DFT results

| Crystal | Space group | Case | Functional | Remark | Mean electron mass [electron masses] |
|---|---|---|---|---|---|
| MgCd4ZnSe5S | Pm | - | BLYP | - | 0.11 |
| InTeI | P2_1/c | two-dimensional structure, number of layers: 1 | PBE+D3(BJ) | - | 1.58 |
| cuprous sulfate | Fddd | two-dimensional structure, 2L | vdW-DF2 | - | 0.65 |
| ZrSSe | P3m1 | - | PBE+D3(BJ) | - | 0.52 |
| lithium bismuthate | R-3 | - | DFT-PBE | - | 0.36 |
| ScTaO4 | Cmc21 | - | DFT-PBE | doubtful | 2.17 |
| Li2MgC2O6 | R-3 | - | DFT-PBE | - | 1.58 |
| scandium indium nitride Sc3InN4 | C2/m | - | DFT-PBE | - | 0.37 |
| monoclinic silver orthovanadate | - | - | DFT-PBEsol | - | 1.31 |
| CsGeBrCl2 | Cm | - | DFT (r2SCAN) | - | 0.23 |
| PbCdSSe | P3m1 | - | DFT-PBE | - | 0.28 |
| Na3Cl2I | P-3m1 | - | DFT-PBE | - | 0.37 |
| SnSiGeO6 | P1 | - | DFT-PBE | - | 0.50 |
| K8ZnHgP2As2 | Pm | - | DFT-PBE | - | 0.27 |
| Cu2WS2Se2 | P2 | - | DFT (LDA) | doubtful | 0.85 |
| MoSeTe | P-3m1 | two-dimensional structure, 3L | GLLB-SC | - | 0.62 |
| In2SeS | R3m | - | PBE+D3(BJ) | - | 0.11 |
| Sc6TaNbO14 | C2 | - | DFT (r2SCAN) | - | 1.79 |
| MgZnGe2O6 | Cm | - | DFT-PBEsol | - | 0.22 |
| HfZrGe2O8 | Cm | - | DFT (r2SCAN) | - | 0.54 |
| BiSbSTe2 | C2/m | - | DFT-PBE | - | 0.16 |
| YAl3P3N | Cm | - | SCAN | - | 0.48 |
| Zn5S3SeTe | Imm2 | - | PBEsol+D3(BJ) | - | 0.12 |
| GeCO4 | Cc | - | DFT-PBE | doubtful | 0.86 |
| Sn2NBr | Pmn2_1 | - | SCAN | - | 0.22 |
| magnesium zinc aluminum oxide MgZnAl4O8 | F-43m | - | MS2 | - | 0.36 |
| SnBiSbTe4 | R3m | - | r2SCAN+rVV10 | - | 0.15 |
| PbSi5C6 | Cm | - | rSCAN | doubtful | 0.31 |
| indium gallium aluminum nitride In3GaAl2N6 | Cm | - | DFT-PBEsol | - | 0.14 |
| TiSiO4 | P2 | - | DFT-PBEsol | doubtful | 5.14 |
| Sb3GaS4Te2 | Cm | - | r2SCAN+D3(BJ) | - | 0.35 |
| GeSb2SeTe3 | R3m | - | r2SCAN+rVV10 | doubtful | 0.13 |